Simulation summary

compound; case; functional; remark; shortest edge of the pseudocubic cell [Å]; middle edge of the pseudocubic cell [Å]; longest edge of the pseudocubic cell [Å]
polar orthorhombic (Pca21) ZrO2 with Ti on 6.25% of the cation sites; clamped to the polar phase's (001) plane at -2% biaxial strain, in its own lowest orientation, one quasi-random Zr30Ti2O64 cell; r2SCAN; not checked against measurements; 4.951; 5.182; 5.303
orthorhombic antipolar Hf0.5Zr0.5O2 (space group No. 61, Pbca) containing lanthanum on 12.5% and niobium on 12.5% of its cation sites; fully relaxed Hf12Zr12La4Nb4O64 supercell, one special quasi-random structure; LDA; not checked against measurements; 5.035; 5.078; 5.228
Hf0.5Zr0.5O2, tetragonal, S.G. P42/nmc, 6.25% of cation sites occupied by Ti; coherent with the (001) plane of the polar phase at -3% biaxial strain, in its own most stable orientation, one SQS supercell (Hf15Zr15Ti2O64); LDA; not checked against measurements; 4.827; 5.030; 5.180
antipolar orthorhombic (Pbca) Hf0.5Zr0.5O2 with C on 12.5% of the cation sites; stress-free, one quasi-random Hf14Zr14C4O64 cell; r2SCAN+rVV10; not checked against measurements; 5.019; 5.099; 5.242
Bi-doped m-ZrO2 (P21/c), 12.5 cat% Bi, with 3.12% compensating O vacancies; fully relaxed Zr28Bi4O62 supercell, one special quasi-random structure; r2SCAN; "not checked against measurements; the monoclinic phase is strongly distorted"; 5.214; 5.241; 5.438
Hf0.5Zr0.5O2, o-phase, Pbca, antipolar; coherent with the (111) plane of the polar phase at +1% biaxial strain, in its own most stable orientation, one SQS supercell (Hf16Zr16O64); r2SCAN; not checked against measurements; 5.057; 5.099; 5.276
barium-doped HfO2 in the polar Pca2_1 phase, Ba on 3.12% of cation sites with compensating V_O on 1.56% of O sites; coherent with the (001) plane of the polar phase at -2% biaxial strain, in its own most stable orientation, one SQS supercell (Hf31BaO63); r2SCAN+rVV10; not checked against measurements; 4.919; 5.148; 5.270
Ca-doped m-HfO2 (P21/c), 3.12 cat% Ca, with 1.56% compensating O vacancies; coherent with the (001) plane of the polar phase at -1% biaxial strain, in its own most stable orientation, one SQS supercell (Hf31CaO63); r2SCAN+rVV10; not checked against measurements; 4.971; 5.183; 5.301
antipolar orthorhombic (Pbca) Hf0.5Zr0.5O2 with N on 3.12% of the anion sites and compensating vacancies on 1.56% of the O sites; stress-free, one quasi-random Hf16Zr16O61N2 cell; LDA; not checked against measurements; 4.975; 5.036; 5.190
Ca-doped m-Hf0.5Zr0.5O2 (P21/c), 3.12 cat% Ca, with 1.56% compensating O vacancies; coherent with the (111) plane of the polar phase at 0% biaxial strain, in its own most stable orientation, one SQS supercell (Zr16Hf15CaO63); r2SCAN; "not checked against measurements; the monoclinic phase is strongly distorted"; 5.089; 5.190; 5.422
orthorhombic antipolar ZrO2 (space group No. 61, Pbca) containing lutetium on 6.25% and niobium on 6.25% of its cation sites; fully relaxed Zr28Lu2Nb2O64 supercell, one special quasi-random structure; r2SCAN+rVV10; not checked against measurements; 5.031; 5.085; 5.257
tetragonal (P42/nmc) phase of Hf0.5Zr0.5O2 doped with Sr on 3.12% of cation sites, with 1.56% of the O sites vacant for charge compensation; fully relaxed Zr16Hf15SrO63 supercell, one special quasi-random structure; r2SCAN+rVV10; "not checked against measurements; the tetragonal cell is distorted, and is tetragonal only on average; the atoms moved further after the cell was relaxed, which leaves some stress"; 5.086; 5.087; 5.189